With PBEsol+D3(BJ), we obtain for the (110) surface of zinc-blende ZnSe in F-43m (6.0 Å film) a valence band maximum below the vacuum level of 5.7 eV. In experiments on it, the ionisation energy is 6.82 eV ((110) face, photothreshold). With LDA+U, we obtain for a sheet of Ti$_2$N$_2$FBr in #25 (thickness of 2 layers) (remark: doubtful) a valence band maximum below the vacuum level of 6.3 eV.